{"formula": "SrMg7Zn5", "sg": "Imm2", "xc": "DFT-r2SCAN", "mean net atomic charge of Sr from Bader analysis [e]": 1.20, "mean net atomic charge of Zn from Bader analysis [e]": -1.77}
{"formula": "MnCrF5", "sg": "C2/c", "xc": "r2SCAN+U", "mean net atomic charge of Mn from Bader analysis [e]": 1.70, "mean net atomic charge of Cr from Bader analysis [e]": 2.08, "mean net atomic charge of F from Bader analysis [e]": -0.76}